Simulation summary

With r2SCAN+rVV10, we obtain for the (0001) facet of Pd₂Pb₅Te₂ in No. 166 a specific surface energy of 0.55 J/m^2.
Calculations on CuAuInAlTe₄ in No. 82 with r²SCAN yield a calculated density of 6.30 g/cm^3 and an energy relative to competing phases of 25 meV/atom.
With r²SCAN, we obtain for Mg13GeO12 in R-3m a calculated density of 3.73 g/cm^3, an energy relative to competing phases of 34 meV/atom, a cohesive energy of 5.05 eV/atom and a total density of states (TDOS) at EF of 0.02 per eV per atom.
Calculations on Li₃InBi₂ in No. 122 with r2SCAN+rVV10 yield a calculated density of 5.97 g/cm^3, an energy relative to competing phases of -17 meV/atom and a cohesive energy of 2.54 eV/atom.
Calculations on Ba4Mn3O10 in Cmce with r2SCAN+U yield a calculated density of 6.08 g/cm^3 and an energy relative to competing phases of -10 meV/atom.
Calculations on Sr₂HfSi₂O₈ in No. 166 with r²SCAN yield an electronic contribution to the dielectric constant of 3.64.
Calculations on the (01-15) facet of SnBi₂Sb₂ in No. 164 with r²SCAN yield a specific surface energy of 0.31 J/m^2.
With r2SCAN+rVV10, we obtain for NF3 in P213 a cell volume per atom of 13.6 Å3/atom.
Calculations on Aurivillius-phase Sr₂Bi₄Ti₅O₁₈ in No. 41 with r2SCAN+rVV10 yield a cell volume per atom of 12.4 Å3/atom.
With r2SCAN+rVV10, we obtain for PbSnW₂O₈ in No. 4 a cell volume per atom of 15.9 Å3/atom.
With r²SCAN, we obtain for FeTe in No. 119 a calculated band-gap energy of 0.58 eV.
Calculations on GdNiO₂ in No. 12 with r2SCAN+U yield a cell volume per atom of 16.1 Å3/atom.